Compound; Symmetry; System; Method; Remark; ΔE_f [eV]
CaIr2Sn2; P4/nmm; neutral Ir vacancy (4-fold site), 30-atom cell, from the pure elements; DFT (LDA); doubtful: it includes the strain energy of another functional's geometry; 0.5
Ti₂CoAl₂; I4mm; neutral Ti-on-Co antisite defect, 25-atom supercell, referenced to the pure elements; DFT-r2SCAN; -; 1.7